Simulation summary

ordered KHf0.5Zr0.5O3 (Cm)
functional: PBEsol
Voigt–Reuss–Hill shear modulus: 45.05 GPa
E_VRH: 118.6 GPa
frequency of the highest optical mode at Γ in the computed cell: 961.4 cm-1
ΔH_mix relative to KHfO3 (C2/m) and KZrO3 (C2/m): -0.054 meV per atom
Hill-averaged Poisson ratio: 0.316
aggregate compressional wave velocity VP: 5.673 km/s

Cd2Zn4STe2Se3 (Cm)
functional: PET-OMat-S (machine-learned potential)
Voigt–Reuss–Hill shear modulus: 21.00 GPa
E_VRH: 54.95 GPa
frequency of the highest optical mode at Γ in the computed cell: 278.8 cm-1
ΔH_mix relative to Cd2Zn4STe5 (Cm) and Cd2Zn4SSe5 (Cm): 3.156 meV per atom
Hill-averaged Poisson ratio: 0.308
aggregate compressional wave velocity VP: 3.822 km/s

Pd2Ag2Al (I4/mmm)
functional: PET-OMAD-S (machine-learned potential)
Voigt–Reuss–Hill shear modulus: 49.00 GPa
E_VRH: 131.5 GPa
c11: 200.0 GPa
c12: 94.02 GPa
c13: 122.5 GPa
c33: 169.2 GPa

Ta3S5 (P1)
functional: PBEsol
Voigt–Reuss–Hill shear modulus: 70.01 GPa
E_VRH: 169.8 GPa
Hill-averaged Poisson ratio: 0.213

Ba6Pt2Au (P-31m)
functional: PET-MAD-S 1.6 (machine-learned potential)
Voigt–Reuss–Hill shear modulus: 8.17 GPa
E_VRH: 21.49 GPa
c11: 33.67 GPa
c12: 14.32 GPa
c13: 12.40 GPa
c33: 30.01 GPa

Hg2Zn2S3Se (Cm)
functional: Stillinger-Weber (force field)
Voigt–Reuss–Hill shear modulus: 26.17 GPa
E_VRH: 69.99 GPa
Hill-averaged Poisson ratio: 0.337
aggregate compressional wave velocity VP: 4.106 km/s
transverse wave speed cT in a polycrystalline solid: 2.034 km/s
Debye temperature from elastic constants: 238.3 K

ordered ZrIrSi0.5Ge0.5 (Pmn2_1)
functional: SevenNet-0 (machine-learned potential)
Voigt–Reuss–Hill shear modulus: 39.46 GPa
E_VRH: 110.0 GPa
frequency of the highest optical mode at Γ in the computed cell: 332.8 cm-1
ΔH_mix relative to ZrIrGe (Pnma) and ZrIrSi (Pnma): 6.705 meV per atom
Hill-averaged Poisson ratio: 0.394
aggregate compressional wave velocity VP: 4.530 km/s

PtNi3Al4 (I4/mmm)
functional: PET-OMat-S (machine-learned potential)
Voigt–Reuss–Hill shear modulus: 57.65 GPa
E_VRH: 154.8 GPa
c11: 272.0 GPa
c12: 66.28 GPa
c13: 150.4 GPa
c33: 194.8 GPa